AlZn₂Li₄SbS₈ (No. 5) by r2SCAN+rVV10 → volume per atom 20 Å^3/atom
Ni₅HoSi₃ (No. 62), interstitial C by DFT-r2SCAN (remark: 4f moments left out) → binding energy (BE) of one additional C atom -2.27 eV, volume occupied by a single inserted C atom 8.5 Å³, ΔM_tot of the cell on adding one C atom 0.00 μ_B
Ti5C4N (Cmcm) by DFT-r2SCAN → ρ 5.01 g/cm³, energy relative to competing phases -1 meV/atom, cohesive energy 7.07 eV/atom, density of states at the Fermi level 0.19 per eV per atom
BeZnMg₂Te₄ (No. 31) by derived from a search for surface states (r2SCAN+rVV10) (remark: may differ on a face or cut of like energy) → semi-local surface gap normalised to the bulk value, Eg,surf/Eg,bulk 95 %
RuRe₃O (No. 164), (0001) slab by DFT-r2SCAN → WF 6.8 eV
ZnIr₂Zr (No. 225), (100) slab by DFT-r2SCAN → surface energy 2.5 J/m^2
ZnMn₂W (No. 225) by DFT-PBEsol → formation energy from the elements 0.1 eV/atom
KSb5S8 (Pc) by r2SCAN+rVV10 → shear modulus μ 13 GPa, E-modulus 33 GPa
CaFeO3 (P21/c), (011) surface by DFT-r2SCAN → WF 5.4 eV
Al₂CdGeAs₄ (No. 82) by r2SCAN+rVV10 → ρ 4.71 g/cm³, cohesive energy 3.48 eV/atom
BeNiCoSi (No. 99) by DFT-r2SCAN → ρ 6.65 g/cm³, energy relative to competing phases 85 meV/atom, cohesive energy 4.88 eV/atom, density of states at the Fermi level 0.34 per eV per atom
AlIn₃Tl₄S₈ (No. 9) by r2SCAN+rVV10 → volume per atom 27 Å^3/atom
Ga₃Ta₂Zr₃C (No. 123) by DFT-r2SCAN → ρ 9.19 g/cm³, energy relative to competing phases 284 meV/atom, cohesive energy 5.89 eV/atom, density of states at the Fermi level 0.72 per eV per atom
Cu₂₂MgCa₆ (No. 225) by DFT-r2SCAN → net magnetization 0.0 μB/atom
Ti11Pt3B12C4 (P-3m1) by DFT-r2SCAN → formation energy from the elements -1.0 eV/atom
LaHfAsS2 (Pnma) by DFT-HSE06 → calculated band gap 0.0 eV
Cd₃Bi₂OF₁₀ (No. 1) by DD-r2SCANH with spin-orbit coupling → calculated band gap 6.7 eV
AlFe₂B₂ (No. 141) by DFT-r2SCAN → formation energy from the elements -0.3 eV/atom
Li₂GeSe₃ (No. 36) by DFT-HSE06 → calculated min. direct gap 2.88 eV, calculated fundamental gap including spin–orbit effects 2.50 eV
AlGaBeSiN₄ (No. 82) by DFT-r2SCAN → ρ 4.12 g/cm³, energy relative to competing phases 31 meV/atom, cohesive energy 5.50 eV/atom
Al₁₀Zn₂HgCa₃Te₂₀ (No. 1), neutral missing Al atom by DFT-r2SCAN (remark: unsure) → M_tot(with vacancy) − M_tot(pristine) 0.00 μ_B
low-temperature clinopyroxene CrLiSi₂O₆ by r2SCAN+U → shear modulus μ 80 GPa, E-modulus 194 GPa
Ga₂Pt₃Si₄ (No. 139), (103) slab by DFT-r2SCAN → surface energy 1.0 J/m^2
Al₂ZnPt₂Si (No. 122) by DFT-PBEsol → bulk modulus K 146 GPa